Calculated properties

InGaTe2 in R-3m was studied in DFT-PBE, where its average DOS within approximately ±0.2 eV of the Fermi level equals 0.450 states/eV per atom and its avg. Fermi velocity vF equals 8.093 10⁵ m/s.
Within DFT-PBE, ordered Ge0.375Si0.625 in R3m is found to have an a of 3.945 Å and a c of 38.62 Å.
Within MACE-MPA-0+D3(BJ) (machine-learned potential), Ca2O6SnTi in R3 is found to have a polycrystalline transverse sound velocity of 3.618 km/s and a Debye temperature from elastic constants of 514.0 K.
Within PBE+D3(BJ), Bi2Se3Te3Y2 in Cm is found to have a directionally averaged hole effective mass (harmonic mean) of 0.377 m_e.